When HfZr2Pd [P4/mmm] is calculated with HISS, the near-Fermi-level density of states (DOS, window half-width ≈ 0.2 eV) is 0.839 states/eV per atom.